{"formula": "AuCaSrBa2", "sg": "P4/mmm, no. 123", "xc": "DFT-r2SCAN", "Ba 5p orbital occupancy per atom": 6.0, "band center ε_5p − EF of occupied Ba states [eV]": -14.61, "Au 5d orbital occupancy per atom": 9.8, "band center ε_5d − EF of occupied Au states [eV]": -5.17}
{"formula": "CdPdLi4", "sg": "Cmcm, no. 63", "xc": "DFT-r2SCAN", "Pd 4d orbital occupancy per atom": 9.7, "band center ε_4d − EF of occupied Pd states [eV]": -2.64, "Cd 4d orbital occupancy per atom": 10, "band center ε_4d − EF of occupied Cd states [eV]": -8.99}
{"formula": "Ca2LaZn4Si4", "sg": "Immm", "xc": "DFT-r2SCAN", "Si 3p orbital occupancy per atom": 3.8, "band center ε_3p − EF of occupied Si states [eV]": -2.90}
{"formula": "InCuZr4C2", "sg": "P-6m2, no. 187", "xc": "DFT-r2SCAN", "In 5p orbital occupancy per atom": 2.3, "band center ε_5p − EF of occupied In states [eV]": -2.27, "C 2p orbital occupancy per atom": 3.3, "band center ε_2p − EF of occupied C states [eV]": -3.28}
{"formula": "Sr3AlN3", "sg": "P63/m", "xc": "DFT-r2SCAN", "Al 3p orbital occupancy per atom": 1.2, "VBM-referenced center of mass of the occupied Al 3p partial DOS [eV]": -1.99, "N 2p orbital occupancy per atom": 4.7, "VBM-referenced center of mass of the occupied N 2p partial DOS [eV]": -1.08}
{"formula": "Sc5Zr5As6", "sg": "Amm2", "xc": "DFT-r2SCAN", "As 4p orbital occupancy per atom": 3.8, "band center ε_4p − EF of occupied As states [eV]": -3.93}
{"formula": "IrLa6Br10", "sg": "P-1, no. 2", "xc": "r2SCAN+rVV10", "La 5d orbital occupancy per atom": 1.8, "VBM-referenced center of mass of the occupied La 5d partial DOS [eV]": -3.30, "La 4f orbital occupancy per atom": 0.2, "VBM-referenced center of mass of the occupied La 4f partial DOS [eV]": -3.17, "Ir 5d orbital occupancy per atom": 7.7, "VBM-referenced center of mass of the occupied Ir 5d partial DOS [eV]": -3.07}
{"formula": "CdBiTlF6", "sg": "P-31c, no. 163", "xc": "DFT-r2SCAN", "Bi 6p orbital occupancy per atom": 1.0, "VBM-referenced center of mass of the occupied Bi 6p partial DOS [eV]": -4.12, "Cd 4d orbital occupancy per atom": 9.9, "VBM-referenced center of mass of the occupied Cd 4d partial DOS [eV]": -6.15, "F 2p orbital occupancy per atom": 5.7, "VBM-referenced center of mass of the occupied F 2p partial DOS [eV]": -3.04}
{"formula": "Ag2PdSr5", "sg": "Pbam, no. 55", "xc": "DFT-r2SCAN", "Pd 4d orbital occupancy per atom": 9.7, "band center ε_4d − EF of occupied Pd states [eV]": -3.00, "Ag 4d orbital occupancy per atom": 9.9, "band center ε_4d − EF of occupied Ag states [eV]": -4.90}
{"formula": "Bi5SnY8", "sg": "I-4, no. 82", "xc": "r2SCAN+rVV10", "Bi 6s orbital occupancy per atom": 1.6, "band center ε_6s − EF of occupied Bi states [eV]": -11.43, "Bi 6p orbital occupancy per atom": 3.8, "band center ε_6p − EF of occupied Bi states [eV]": -3.00}
{"formula": "InMg2Ba3", "sg": "Cmmm, no. 65", "xc": "DFT-r2SCAN", "Ba 5p orbital occupancy per atom": 6.0, "band center ε_5p − EF of occupied Ba states [eV]": -14.19, "In 5s orbital occupancy per atom": 1.7, "band center ε_5s − EF of occupied In states [eV]": -4.96, "In 5p orbital occupancy per atom": 3.1, "band center ε_5p − EF of occupied In states [eV]": -0.89}
{"formula": "RuMg2La2", "sg": "C2/c, no. 15", "xc": "DFT-r2SCAN", "La 5d orbital occupancy per atom": 2.5, "band center ε_5d − EF of occupied La states [eV]": -1.63, "La 4f orbital occupancy per atom": 0.2, "band center ε_4f − EF of occupied La states [eV]": -1.57, "Ru 4d orbital occupancy per atom": 7.6, "band center ε_4d − EF of occupied Ru states [eV]": -2.09}
{"formula": "In2AuPt", "sg": "P-3m1, no. 164", "xc": "DFT-r2SCAN", "In 5p orbital occupancy per atom": 1.9, "band center ε_5p − EF of occupied In states [eV]": -3.68}
{"formula": "NbTa9SeS3", "sg": "P4mm, no. 99", "xc": "r2SCAN+rVV10", "S 3p orbital occupancy per atom": 4.4, "band center ε_3p − EF of occupied S states [eV]": -5.68}
{"formula": "NaClF5", "sg": "Cmcm, no. 63", "xc": "DFT-r2SCAN", "Cl 3p orbital occupancy per atom": 3.0, "band center ε_3p − EF of occupied Cl states [eV]": -7.50, "F 2p orbital occupancy per atom": 5.4, "band center ε_2p − EF of occupied F states [eV]": -3.89}
{"formula": "Al2LaBa3O8", "sg": "P2/c, no. 13", "xc": "DFT-r2SCAN", "Al 3p orbital occupancy per atom": 0.7, "VBM-referenced center of mass of the occupied Al 3p partial DOS [eV]": -2.24, "O 2p orbital occupancy per atom": 5.1, "VBM-referenced center of mass of the occupied O 2p partial DOS [eV]": -1.30}